atomic H adsorbed on Al-terminated θ-CuAl2(001) precovered with 2.2 hfac per nm², 1.83 nm² cell, hfac: hexafluoroacetylacetonate by rev-vdW-DF2 (remark: the layer rearranges into a lower form than its reference; the search may have missed a lower arrangement of the layer) => shortest H–Al bond length between adsorbate and surface 1.70 Å